DFT results

crystal, space group, method, angle from collinear of the spiral's nearest spins that turn [°]
Ba2NiSeO6, P63mc, r²SCAN+U, 75